Calculated properties

Q: What does r2SCAN+rVV10 give for aniline adsorbed on Ge(110), with one H on each top Ge atom (molecularly adsorbed at 0.74 per nm²)?
A: The closest-contact distance between adsorbate C and surface H atoms not bonded to each other is 2.65 Å.